DFT results

zb-AlN:Be,Sn with Be on 25% and Sn on 25% of cation sites, stress-free, one quasi-random Al24Be12Sn12N48 cell | HSE06 on r²SCAN+rVV10 geometries (remark: not checked against measurements) | highest filled level relative to the wurtzite phase's (aligned at the anions) -0.11 eV | lowest empty level relative to the wurtzite phase's (aligned at the anions) -0.14 eV
rock salt Zn0.67Mg0.33O with Ce on 4.17% of the cation sites and compensating vacancies on 4.17% of the cation sites, stress-free, one quasi-random Zn28Mg16Ce2O48 cell | HSE06 on r²SCAN+rVV10 geometries (remark: not checked against measurements) | highest filled level relative to the wurtzite phase's (aligned at the anions) 0.32 eV | lowest empty level relative to the wurtzite phase's (aligned at the anions) 0.35 eV
zb-GaN:Zn,W with Zn on 25% and W on 8.33% of cation sites, stress-free, one quasi-random Ga32Zn12W4N48 cell | HSE06 on r²SCAN+rVV10 geometries (remark: not checked against measurements) | highest filled level relative to the wurtzite phase's (aligned at the anions) -0.49 eV | lowest empty level relative to the wurtzite phase's (aligned at the anions) 0.23 eV
zb-GaN:Ca,Sn with Ca on 25% and Sn on 25% of cation sites, stress-free, one quasi-random Ga24Ca12Sn12N48 cell | HSE06 on r²SCAN+rVV10 geometries (remark: not checked against measurements) | highest filled level relative to the wurtzite phase's (aligned at the anions) -0.08 eV | lowest empty level relative to the wurtzite phase's (aligned at the anions) -0.01 eV